First-principles data

[LDA] CsIrS2 in P63/mmc, no. 194: heat of formation = -0.96 eV atom⁻¹
[PBEsol] HfTiW2C3 in Cm: heat of formation = -0.58 eV atom⁻¹
[N12] Ti2SnN in P63/mmc, no. 194: heat of formation = -1.14 eV atom⁻¹
[vdW-DF2] Na3Cu3Zn2NiO6 in P31m (remark: doubtful: it includes the strain energy of another functional's geometry): heat of formation = -1.23 eV atom⁻¹
[PBEsol] CsAgBr2Cl in I4/mmm: heat of formation = -1.11 eV atom⁻¹
[PBEsol] HfNbInC in P-3m1: heat of formation = -0.64 eV atom⁻¹
[PBEsol] Li2LaSi2 in P4/mmm, no. 123: heat of formation = -0.44 eV atom⁻¹
[LDA] KAsN2 in Fd-3m, no. 227: heat of formation = 0.16 eV atom⁻¹
[mBEEF] Zr3Hf5Si8 in Pm, no. 6 (remark: doubtful: it includes the strain energy of another functional's geometry): heat of formation = -0.82 eV atom⁻¹
[optPBE-vdW] Ni3AgSn2Bi in Cm, no. 8 (remark: doubtful: it includes the strain energy of another functional's geometry): heat of formation = 0.00 eV atom⁻¹
[r2SCAN] Pt3Pb3STe5 in Cm, no. 8: heat of formation = -0.27 eV atom⁻¹
[rev-vdW-DF2] Pd2ScTe3 in P-3m1 (remark: doubtful: it includes the strain energy of another functional's geometry): heat of formation = -0.52 eV atom⁻¹